Calculated properties

Q: What does r2SCAN+rVV10 give for TlBi<sub>3</sub>O<sub>4</sub>Cl<sub>2</sub> (space group Amm2)?
A: The nearest-neighbour bond length d(Bi–O) is 2.20 Å, the nearest-neighbour bond length d(Tl–O) is 2.65 Å, the nearest-neighbour bond length d(Bi–Cl) is 3.21 Å and the nearest-neighbour bond length d(Tl–Cl) is 3.29 Å.

Q: What does r²SCAN give for WCoIr<sub>2</sub> (space group Amm2)?
A: The nearest-neighbour bond length d(Co–Ir) is 2.62 Å, the nearest-neighbour bond length d(W–Ir) is 2.63 Å and the Ir–Ir nearest-neighbor distance is 2.66 Å.